Simulation summary

NiAgCu2 (P21/m, #11), (010) slab, 6.6 Å thick layer | PBEsol | workfunction 4.48 eV
GeSiCSn (P3m1, #156), (11-20) slab, 5.6 Å thick layer | PBE | workfunction 5.01 eV